Compound & Case & Theory & Remark & Adsorption energy (negative if bound) [eV] \\
\hline
F$_{2}$ adsorbed on hydroxylated α-cristobalite SiO$_{2}$(101) with 4.9 single Si–OH groups per nm² & adsorbed as the whole molecule, 0.61 per square nanometre & ωB97M-V//r²SCAN+rVV10 & the same calculation in r2SCAN+rVV10 missed its lab check; at best metastable, as a reacted form is lower in r2SCAN+rVV10 & -0.12 \\